Computed values

* ZrCoNiZn (F-43m): r2SCAN meta-GGA logarithmic derivative of the magnetic moment with respect to volume 1.35, bulk modulus B 151 GPa
* AlAu2Ca (Pnma): r2SCAN meta-GGA interband contribution to ε2 at 3 eV 8.8, interband contribution to ε2 at 5 eV 5.8
* AgAu4SiZn2 (R-3m): r2SCAN meta-GGA single-crystal elastic constant C11 161 GPa, single-crystal elastic constant C12 121 GPa, single-crystal elastic constant C13 92.7 GPa, single-crystal elastic constant C33 99.4 GPa, single-crystal elastic constant C44 7.5 GPa, single-crystal elastic constant C14 3.5 GPa
* MgPd4Sn2 (R-3m): r2SCAN meta-GGA shortest Pd–Sn distance 2.68 Å, shortest Mg–Pd distance 2.73 Å
* Cu6In6La (Immm): r2SCAN meta-GGA ħω_p (intraband, unscreened) 5.10 eV, minimum Drude plasma frequency over polarization directions 4.68 eV, lowest volume plasmon energy Ep 12.37 eV, plasmonic quality factor −ε1/ε2 at 633 nm 0.31, absorptance averaged over the solar spectrum in the opaque limit 34 %, luminous transmittance T_lum for a 10 nm thin film 17 %
* Rb2K4Au2O (I4/mmm): HSE06 hybrid DFT computed band gap Eg 0.0 eV
* K2NaVI6 (R-3): r²SCAN+U+rVV10 shifted to the HSE06 gap RI (long-wavelength limit) 2.04, high-frequency dielectric constant ε∞ 4.14, 589 nm refractive index 2.18, static electronic birefringence 0.028, optical birefringence at 589 nm 0.257, lowest photon energy with direct absorption coefficient α_dir ≥ 1 μm⁻¹ 1.86 eV
* DyS (Fm-3m): r2SCAN meta-GGA interband contribution to ε2 at 3 eV 1.1, interband contribution to ε2 at 5 eV 2.8